r2SCAN+rVV10 predicts that the band of the bend of OH bonded to Si (mixed with the Si-O stretch of OH bonded to Si; the lower in wavenumber of 2 such; one mode per cell) at the reacting site before the step O-H* + Mo(NtBu)2(NMe2)2 → O-Mo(NtBu)2(NMe2)* + HNMe2 on hydroxylated α-cristobalite SiO₂(101) (single silanols, 4.9 OH/nm²) (1.6 nm² cell) (remark: not checked against measurements) has an infrared intensity I⊥ (per cell, field perpendicular to the surface plane) of 0.0 km/mol.

rev-vdW-DF2 gives the band of the wag of PH2 bonded to Si (one mode per cell) at the reacting site after the step PH3(g) → PH2* + H* (at the two atoms of one dimer (bare Si and bare Ge)) on clean Si(001)-2×1 (2.4 nm² cell) (remark: not checked against measurements; the product may have lower forms) an infrared intensity I⊥ (per cell, field perpendicular to the surface plane) of 2.1 km/mol.